First-principles data

We ran HSE06 (relaxed in HSE06) on a single O2 molecule in an interstitial position in amorphous InGaZnO4 cooled from the melt at 3 K/ps (mean of void-adjacent sites) (remark: a learned potential made the glass; not checked against measurements, and a related check on crystals missed) and found that its effective electron correlation energy (U) is 0.22 eV.
When interstitial H near the interface of amorphous Al2O3 on β-Ga2O3(-201) (0.0 Å into the β-Ga2O3 from interface 2, bonded to 1 O at charge +1, bonded to 1 Ga at charge -1) is calculated with HISS (remark: one site in one model; the H stays a proton, with its electrons on the stack's own atoms; its depth differs with its charge; the same calculation in HSE06 missed its lab check), the effective electron correlation energy, U_eff, of the defect in charge state 0 is -2.28 eV.
We ran HSE on a trivalent germanium center back-bonded to three silicon atoms near the SiO2/Si0.75Ge0.25(001) interface (relaxed Si0.75Ge0.25) (within Si0.75Ge0.25, 0.6 Å from interface no. 2) (remark: one site in one model; this method failed its lab check on Si and SiC) and found that its effective electron correlation energy, U_eff, of the defect in charge state 0 is 0.93 eV.
When an interstitial O2 molecule in 1:1:4 amorphous In-Ga-Zn oxide (ratio In:Ga:Zn) (at a void-edge site hosting molecular O2 (S = 1) at q = 0, one O coordinated to Zn at 2.30 Å and the other to no metal) is calculated with r²SCAN (remark: a learned potential made the glass; not checked against measurements, and a related check on crystals missed; one site in one model; includes a lasting rearrangement of the glass), the effective electron correlation energy (U) is 0.29 eV.
When an interstitial O2 molecule in 3:1:1 amorphous In-Ga-Zn oxide (ratio In:Ga:Zn) (next to a void, where at charge 0 it settles as molecular O2 in the triplet state, both O atoms lacking bonds to metal cations) is calculated with DD-PBE0 (remark: a learned potential made the glass; not checked against measurements, and a related check on crystals missed; one site in one model), the effective electron correlation energy (U) is 0.54 eV.
When the O2 interstitial in amorphous In-Ga oxide with a cation ratio of In:Ga = 1:5 (next to a void, where at charge 0 it settles as molecular O2 in the triplet state, both O atoms lacking bonds to metal cations) is calculated with HISS (remark: a learned potential made the glass; not checked against measurements, and a related check on crystals missed; one site in one model), the effective electron correlation energy (U) is 0.40 eV.
When O interstitial near the amorphous Al2O3/amorphous InGa3Zn2O8 interface (0.9 Å into the amorphous InGa3Zn2O8 from interface 2, bonded to 1 Al + 1 Ga + 1 O at charge +2, bonded to 1 Ga + 1 In + 1 Zn at charge -2) is calculated with HSE (remark: one site in one model; this method missed its lab check), the effective electron correlation energy, U_eff, of the defect in charge state +1 is -0.29 eV.
When silicon dangling bond with two Si neighbors and one O neighbor, near the interface of a ZrO2/SiO2 bilayer on Si(001) (interface 4 (lower Si(001) face in contact with SiO2), 0.5 Å into the Si) is calculated with HISS (remark: one site in one model; the same calculation in HSE06 failed its lab check), the effective electron correlation energy, U_eff, of the defect in charge state 0 is 1.08 eV.
When V_O near an interface of HfO2/SiO2/Si(110) (1.6 Å into the amorphous SiO2 from interface 2, the first interface of SiO2 with HfO2, at a site bonded to 2 Si) is calculated with HSE (remark: one site in one model; not converged with the cell's size; this method missed its lab check), the effective electron correlation energy, U_eff, of the defect in charge state +1 is -2.86 eV.
When N on O's site in amorphous In-Ga-Zn oxide (In:Ga:Zn = 5:1:3) (at an O site originally bonded to Zn at 1.90 Å, Zn at 2.10 Å, In at 2.11 Å, In at 2.15 Å) is calculated with DD-PBE0 (remark: a learned potential made the glass; not checked against measurements, and a related check on crystals missed; a single hole may be bound too weakly; one site in one model), the effective electron correlation energy (U) is -0.11 eV.
When an O vacancy near the interface of amorphous HfO2 on amorphous InGaZn4O7 (6.6 Å into the amorphous InGaZn4O7 from interface 2, at a site bonded to 1 Ga + 1 In + 2 Zn) is calculated with HISS (remark: one site in one model; a lower structure may be missing; the same calculation in HSE06 missed its lab check), the effective electron correlation energy, U_eff, of the defect in charge state +1 is -1.08 eV.
When an extra hydrogen atom in an interstitial position near the SiO2/SiC(1-100) boundary (4H polytype) (2.9 Å into the 4H-SiC from interface 1, bonded to 1 C + 1 Si at charge +1, bonded to 3 Si at charge -1) is calculated with r²SCAN (remark: one site in one model; its depth differs with its charge; the same calculation in HSE06 missed its lab check), the effective electron correlation energy, U_eff, of the defect in charge state 0 is -0.95 eV.
We ran HSE on self-trapped holes (peroxide, charge state +2) in amorphous In-Zn-O (In:Zn = 1:3) (on atoms no more than a few Å from an O site at the VB top that originally had Zn–O bonds of 1.93 and 2.03 Å and one In–O bond of 2.09 Å) (remark: a learned potential made the glass; not checked against measurements, and a related check on crystals missed; a single hole may be bound too weakly; one site in one model) and found that its effective electron correlation energy (U) is -0.52 eV.
When O_i in a-In-Ga-Zn-O (In:Ga:Zn = 3:1:2) (site with a peroxide configuration at q = 0, O–Ga = 1.89 Å and O–In = 2.25 Å on one O, O–In = 2.29 and 2.31 Å on the other) is calculated with DD-PBE0 (remark: a learned potential made the glass; not checked against measurements, and a related check on crystals missed; a single hole may be bound too weakly; one site in one model; a lower form of another sort isn't counted), the effective electron correlation energy (U) is -1.89 eV.
When substitutional N at the O site in a-InGaZnO with In:Ga:Zn = 4:1:1 (3-fold O site, pre-defect bonds to In of 2.08/2.12/2.13 Å) is calculated with HSE (remark: a learned potential made the glass; not checked against measurements, and a related check on crystals missed; a single hole may be bound too weakly; one site in one model), the effective electron correlation energy (U) is 1.11 eV.
We ran HSE on self-trapped holes (a peroxide at charge +2) in amorphous In-Ga-Zn oxide (In:Ga:Zn = 1:2:1) (on atoms within a few Å of an O site at the top of the valence band, originally bonded to Ga at 1.78 Å, Zn at 1.96 Å, In at 2.02 Å) (remark: a learned potential made the glass; not checked against measurements, and a related check on crystals missed; a single hole may be bound too weakly; one site in one model; includes a lasting rearrangement of the glass) and found that its effective electron correlation energy (U) is -0.68 eV.
We ran r²SCAN on an O vacancy near the interface of Si4O5N2 on Si(001) (0.6 Å into the amorphous Si4O5N2 from interface 1, at a site bonded to 2 Si) (remark: one site in one model; the same calculation in HSE06 missed its lab check) and found that its effective electron correlation energy, U_eff, of the defect in charge state +1 is -0.40 eV, its effective electron correlation energy, U_eff, of the defect in charge state 0 is 2.13 eV and its effective electron correlation energy, U_eff, of the defect in charge state -1 is 0.30 eV.
We ran HSE on an unsaturated bond on a Ga atom bonded to three N atoms, close to the interface of SiO2 on the polar faces of GaN (0.6 Å inside GaN from interface 1, SiO2/GaN on the (0001) Ga face) (remark: one site in one model; this method failed its lab check on Si and SiC) and found that its effective electron correlation energy, U_eff, of the defect in charge state 0 is 0.64 eV.
When an N vacancy near the interface of a Si3N4 layer on the polar faces of GaN (6.0 Å into GaN from interface 2, N-face GaN (000-1) / Si3N4, 4-fold Ga coordination) is calculated with r²SCAN (remark: one site in one model; the same calculation in HSE06 missed its lab check), the effective electron correlation energy, U_eff, of the defect in charge state 0 is 0.18 eV.
We ran HSE on the O2 interstitial in amorphous In-Ga oxide with a cation ratio of In:Ga = 2:1 (next to a void, where at charge 0 it settles as molecular O2 in the triplet state, both O atoms lacking bonds to metal cations) (remark: a learned potential made the glass; not checked against measurements, and a related check on crystals missed; one site in one model; includes a lasting rearrangement of the glass) and found that its effective electron correlation energy (U) is -0.20 eV.
We ran DD-PBE0 on self-trapped holes (a peroxide at charge +2) in amorphous In-Ga-Zn oxide (In:Ga:Zn = 4:2:3) (on atoms within a few Å of an O site at the top of the valence band, originally bonded to Zn at 1.93 Å, Zn at 2.02 Å, In at 2.06 Å) (remark: a learned potential made the glass; not checked against measurements, and a related check on crystals missed; a single hole may be bound too weakly; one site in one model) and found that its effective electron correlation energy (U) is -0.27 eV.
When oxygen interstitial defect in a-In-Zn-O, In/Zn = 1/1 (site with a peroxide configuration at q = 0, O–Zn and O–In bonds of 1.96 and 2.13 Å on one O and 1.92 and 2.35 Å on the other, respectively) is calculated with r²SCAN (remark: a learned potential made the glass; not checked against measurements, and a related check on crystals missed; a single hole may be bound too weakly; one site in one model; a lower form of another sort isn't counted), the effective electron correlation energy (U) is -0.31 eV.
We ran TASK on an O vacancy near the interface of amorphous Al2O3 on amorphous InGaZn4O7 (5.0 Å into the amorphous InGaZn4O7 from interface 2, at a site bonded to 1 Ga + 3 In + 1 Zn) (remark: one site in one model; not converged with the cell's size; a lower structure may be missing; the same calculation in HSE06 missed its lab check) and found that its effective electron correlation energy, U_eff, of the defect in charge state +1 is 0.00 eV.
When H interstitial near the amorphous Al2O3/amorphous InGaZnO4 interface (amorphous Al2O3 layer, 5.2 Å away from interface 2, bonded to 1 oxygen when the charge is +1 and to 1 aluminum when it is -1) is calculated with r²SCAN (remark: one site in one model; the same calculation in HSE06 missed its lab check), the effective electron correlation energy, U_eff, of the defect in charge state 0 is -3.29 eV.
When a peroxide defect formed by hole self-trapping (charge state +2) in amorphous In-Ga-Zn-O (In:Ga:Zn = 2:1:2) (on atoms within a few Å of an O site at the top of the valence band, originally bonded to Ga at 1.90 Å, Zn at 1.94 Å, Zn at 2.04 Å, In at 2.11 Å) is calculated with r²SCAN (remark: a learned potential made the glass; not checked against measurements, and a related check on crystals missed; a single hole may be bound too weakly; one site in one model; includes a lasting rearrangement of the glass; the holes would rather be in the valence band), the effective electron correlation energy (U) is 0.12 eV.
We ran HISS on oxygen interstitial defect in a-Ga-Zn-O, Ga/Zn = 1/2 (site with a peroxide configuration at q = 0, O–Ga = 1.89 Å and O–Zn = 1.98 Å on one O, O–Zn = 1.96 and 1.98 Å on the other) (remark: a learned potential made the glass; not checked against measurements, and a related check on crystals missed; a single hole may be bound too weakly; one site in one model) and found that its effective electron correlation energy (U) is -0.38 eV.
We ran TASK on near-interface oxygen vacancy in a-Al2O3/a-SiO2 (a-Al2O3 side, 0.5 Å from interface 2, site with 3 Al nearest neighbors) (remark: one site in one model; includes a wider rearrangement of the stack; not converged with the cell's size; a lower structure may be missing; the same calculation in HSE06 missed its lab check) and found that its effective electron correlation energy, U_eff, of the defect in charge state +1 is -1.41 eV.
When an O vacancy near the interface of orthorhombic Hf0.5Zr0.5O2(100) on amorphous SiO2 (5.8 Å into the amorphous SiO2 from interface 2, at a site bonded to 2 Si) is calculated with TASK (remark: one site in one model; the same calculation in HSE06 missed its lab check), the effective electron correlation energy, U_eff, of the defect in charge state +1 is -0.45 eV.
We ran HISS on an interstitial O2 molecule in 1:1:2 amorphous In-Ga-Zn oxide (ratio In:Ga:Zn) (next to a void, where at charge 0 it settles as molecular O2 in the triplet state, both O atoms lacking bonds to metal cations) (remark: a learned potential made the glass; not checked against measurements, and a related check on crystals missed; one site in one model) and found that its effective electron correlation energy (U) is 0.58 eV.
When interstitial H near the interface of Si3N4 on Si(001) (2.1 Å into the Si from interface 1, bonded to 1 Si at charge +1, bonded to 1 Si at charge -1) is calculated with HSE (remark: one site in one model; its depth differs with its charge; this method missed its lab check), the effective electron correlation energy, U_eff, of the defect in charge state 0 is 0.66 eV.
When a Si dangling bond (backed by three N) near the interface of SiO2 on Si3N4 (d_int = 2.0 Å (in a-Si3N4, from interface #1)) is calculated with TASK (remark: one site in one model; the same calculation in HSE06 missed its lab check), the effective electron correlation energy, U_eff, of the defect in charge state 0 is 2.12 eV.
We ran HSE on oxygen interstitial defect in a-Ga-Zn-O, Ga/Zn = 5/1 (at a site where it rests at charge 0 as a peroxide ion, with O bonded to Ga at 1.84 Å, and O bonded to Ga at 1.87 Å, Ga at 1.93 Å) (remark: a learned potential made the glass; not checked against measurements, and a related check on crystals missed; a single hole may be bound too weakly; one site in one model; a lower form of another sort isn't counted) and found that its effective electron correlation energy (U) is -0.75 eV.